Simulation summary

N1 Ti1 (Fm-3m, No. 225), Siᵢ diffusion | HSE06 on r2SCAN geometries (remark: not checked against measurements; a hybrid on so coarse a k-mesh is unreliable in a metal) | migration barrier (in all three dimensions): 2.23 eV
Nb1 Si2 (P6₂22, No. 180), niobium–silicon divacancy | GGA-PBEsol (remark: the same calculation in r2SCAN missed its lab check on diffusion in compounds; a lower path may exist) | migration barrier (in the basal plane): 2.36 eV | activation energy of diffusion, formation plus migration (in the basal plane, stoichiometric crystal at 300 °C): 7.17 eV | migration barrier (along c): 2.36 eV | activation energy of diffusion, formation plus migration (along c, stoichiometric crystal at 300 °C): 7.17 eV
Rh (Fm-3m, No. 225), vacancy-assisted Ir migration, on the Rh sublattice, in a pair with one Rh vacancy | RPBE on r2SCAN geometries (remark: not checked against measurements) | migration barrier (in all three dimensions): 2.11 eV | top of the highest hop in which the guest moves (above the lowest guest-vacancy pair): 2.11 eV | solute-vacancy binding energy (positive if they attract): 0.03 eV
Ga1 Sb1, Oᵢ diffusion, path: the lowest for long-range travel, charge 0 | HSE06 (remark: not checked against measurements) | migration barrier: 1.42 eV | migration volume (positive if pressure raises the barrier): -0.2 Å³ | slope of the migration barrier with tensile biaxial strain in the (001) plane (minimum over orientations): -15 meV/% | slope of the migration barrier with tensile biaxial strain in the (001) plane (maximum over orientations): 33 meV/% | slope of the migration barrier with tensile strain under uniaxial stress along [110] (minimum over orientations): -7 meV/% | slope of the migration barrier with tensile strain under uniaxial stress along [110] (maximum over orientations): 29 meV/%
diffusion of the Al vacancy in bulk NiAl | r²SCAN (remark: this method missed its lab check) | migration barrier: 1.99 eV
Si1 Y1 (Cmcm, No. 63), V_Si | RPBE (remark: the same calculation in r2SCAN missed its lab check on diffusion in compounds; a lower path may exist) | migration barrier (along a): 3.87 eV | activation energy of diffusion, formation plus migration (along a, stoichiometric crystal at 300 °C): 5.80 eV | migration barrier (along b): 3.99 eV | activation energy of diffusion, formation plus migration (along b, stoichiometric crystal at 300 °C): 5.91 eV
4H-SiC, Arᵢ diffusion, path: the lowest for long-range travel within one plane, charge 0 | GGA-PBEsol (remark: not checked against measurements) | migration barrier: 1.98 eV | migration volume (positive if pressure raises the barrier): 2.5 Å³ | slope of the migration barrier with tensile biaxial strain in the (001) plane: -135 meV/% | slope of the migration barrier with tensile strain under uniaxial stress along [100] (minimum over orientations): -63 meV/% | slope of the migration barrier with tensile strain under uniaxial stress along [100] (maximum over orientations): -32 meV/%
Al5 Mo1 (R-3c, No. 167), Moᵢ | r²SCAN (remark: this method missed its lab check on diffusion in compounds; its lowest form is Mo on Al's site plus Al interstitial; a lower path may exist) | migration barrier (in the basal plane): 0.95 eV | activation energy of diffusion, formation plus migration (in the basal plane, stoichiometric crystal at 300 °C): 7.42 eV | migration barrier counted from the lowest metastable state on its path (in the basal plane): 0.72 eV | saddle-point energy relative to the unreconstructed defect (in the basal plane): 0.22 eV | migration barrier (along c): 1.27 eV | activation energy of diffusion, formation plus migration (along c, stoichiometric crystal at 300 °C): 7.75 eV
C1 Ti1 (Fm-3m, No. 225), vacancy-assisted Au migration, on the C sublattice, in a pair with one C vacancy | PBEsol on r2SCAN geometries (remark: not checked against measurements; activation energies built on it missed their lab check) | migration barrier (in all three dimensions): 3.03 eV | top of the highest hop in which the guest moves (above the lowest guest-vacancy pair): 1.63 eV
diffusion of the Si self-interstitial along the Σ11 (113)[1-10] symmetric tilt grain boundary in fluorite CoSi2 | r²SCAN (remark: not checked against measurements; may depend on the cell's width) | migration barrier (along [1-10]): 1.36 eV | migration barrier (along [33-2]): 1.36 eV
β-Ga₂O₃, Caᵢ diffusion, path: the lowest for long-range travel along one line, charge +2 | r²SCAN (remark: not checked against measurements) | migration barrier: 0.90 eV
ordered Hf₀.₅Zr₀.₅O₂ (Pc, No. 7), Znᵢ diffusion, an ordered alloy, path: the lowest for long-range travel along one line, charge 0 | HSE06 (remark: not checked against measurements) | migration barrier: 1.68 eV
O1 Zn1, Naᵢ diffusion, path: the lowest for long-range travel within one plane, charge +1 | GGA-PBEsol (remark: not checked against measurements) | migration barrier: 0.79 eV
Al1 C1 Ti2 (P6₃/mmc, No. 194), Siᵢ diffusion | PBEsol on r2SCAN geometries (remark: not checked against measurements) | migration barrier (within the (001) plane): 0.25 eV | upper bound on the migration barrier (in all three dimensions): 6.40 eV | solution energy at the highest saddle (against bulk Si): 0.25 eV
Rh1 Si1 (P2₁3, No. 198), rhodium-on-silicon-site plus silicon monovacancy pair | r²SCAN (remark: this method missed its lab check on diffusion in compounds) | migration barrier: 0.97 eV | activation energy of diffusion, formation plus migration (stoichiometric crystal at 300 °C): 3.92 eV
diffusion of the Si vacancy along the coincidence interface of Si-terminated CoSi2(111) with Si-terminated 3C-SiC(111), 9:13 coincidence cell, rotation angle 13.9°, SiC strained by 1.5% and 1.5% | GGA-PBEsol (remark: the same calculation in r2SCAN missed its lab check; an idealized interface) | migration barrier (along [-101]): 1.47 eV | migration barrier (along [1-21]): 1.47 eV | migration barrier in the easiest direction minus the bulk's: -0.26 eV | migration barrier in the easiest direction minus the bulk's, plus the segregation energy: -1.10 eV
Si2 Ta1 (P6₂22, No. 180), vacancy-assisted Au migration, on the Si sublattice, in a pair with one Si vacancy | RPBE on r2SCAN geometries (remark: not checked against measurements; activation energies built on it missed their lab check) | migration barrier (within the (001) plane): 0.83 eV | upper bound on the migration barrier (in all three dimensions): 0.89 eV | top of the highest hop in which the guest moves (above the lowest guest-vacancy pair): 0.75 eV
Ni1 Si1 (Pnma, No. 62), Tiᵢ diffusion, c > a > b | RPBE on r2SCAN geometries (remark: not checked against measurements) | migration barrier (along [010]): 2.17 eV | migration barrier (within the (001) plane): 2.19 eV | migration barrier (in all three dimensions): 2.23 eV | solution energy at the highest saddle (against bulk Ti): 3.78 eV | energy of the true interstitial above the lowest form, where it takes a host atom's site: 1.31 eV | migration barrier as a true interstitial, never resting on a host atom's site: 0.90 eV
diffusion of the Al self-interstitial along the coincidence interface of Al3Sc(111) with Ti(0001), domain matching at 1:4 surface unit cells, 0° twist, Ti carrying strains of -1.6% and -1.6% | RPBE (remark: the same calculation in r2SCAN missed its lab check; an idealized interface; metastable, as the host can rebuild around the defect) | migration barrier (along [10-1]): 0.10 eV | migration barrier (along [-12-1]): 0.10 eV | migration barrier in the easiest direction minus the bulk's: 0.04 eV | migration barrier in the easiest direction minus the bulk's, plus the segregation energy: -0.66 eV
N1 Ta2 (P-31m, No. 162), vacancy-assisted Ru migration, on the Ta sublattice, in a pair with one Ta vacancy | r²SCAN (remark: not checked against measurements; activation energies built on it missed their lab check) | migration barrier (within the (001) plane): 3.44 eV | upper bound on the migration barrier (in all three dimensions): 3.62 eV | top of the highest hop in which the guest moves (above the lowest guest-vacancy pair): 2.69 eV
monoclinic HfO₂, Pdᵢ diffusion, path: the lowest for long-range travel within one plane, charge 0 | r²SCAN (remark: not checked against measurements) | migration barrier: 2.52 eV | migration volume (positive if pressure raises the barrier): 10.8 Å³ | slope of the migration barrier with tensile biaxial strain in the (001) plane: -140 meV/% | slope of the migration barrier with tensile strain under uniaxial stress along [100]: -34 meV/%
Si, Geᵢ diffusion, path: the lowest for long-range travel, charge 0 | r²SCAN | migration barrier: 0.43 eV
Al3 Os2 (I4/mmm, No. 139), Osᵢ | RPBE (remark: the same calculation in r2SCAN missed its lab check on diffusion in compounds; its lowest form is Os on Al's site plus Al interstitial; a lower path may exist; uses lower magnetic states in which it wasn't relaxed) | migration barrier (in the basal plane): 0.49 eV | activation energy of diffusion, formation plus migration (in the basal plane, stoichiometric crystal at 300 °C): 6.50 eV | migration barrier counted from the lowest metastable state on its path (in the basal plane): 0.27 eV | saddle-point energy relative to the unreconstructed defect (in the basal plane): 0.16 eV | migration barrier (along c): 1.03 eV | activation energy of diffusion, formation plus migration (along c, stoichiometric crystal at 300 °C): 7.04 eV
Mo2N (I41/amd), Mo migration by the vacancy mechanism, self-diffusion | r²SCAN (remark: not checked against measurements; the host's order may not be its lowest; the perfect host can distort, which makes this less sure; a lower path may be missing; activation energies built on it missed their lab check) | migration barrier (along [100]): 2.52 eV | upper bound on the migration barrier (in all three dimensions): 2.55 eV